| Crystal | Space group | Functional | Maximum dynamically screened moment of a d shell in the paramagnetic state [Bohr magnetons] | Maximum equal-time d-shell moment [Bohr magnetons] |
|---|---|---|---|---|
| Co3 Cu1 Mn1 Zr1 | R3m | PBEsol+DMFT | 2.585 | 3.006 |